We ran r2SCAN on the La-Cu-In compound La3Cu4In2 (C2/m) and found that its elastic stiffness constant C44 is 36.7 GPa, its elastic stiffness constant C55 is 14.2 GPa, its elastic stiffness constant C66 is 26.0 GPa, its elastic stiffness constant C15 is 2.8 GPa, its elastic stiffness constant C25 is -0.3 GPa and its elastic stiffness constant C35 is 1.1 GPa. When Ti2WMoC3 (Cm) is calculated with r2SCAN, the elastic stiffness constant C46 is -4.7 GPa.